DFT results

Q: What does TASK give for the neutral Vac_{Mg} defect (4-fold site) in ordered Mg1.5Cd0.5SnO4 in No. 12 (28-atom host supercell) (remark: doubtful)?
A: The calculated largest eigenvalue gap in the neighborhood of the Fermi level is 2.717 eV.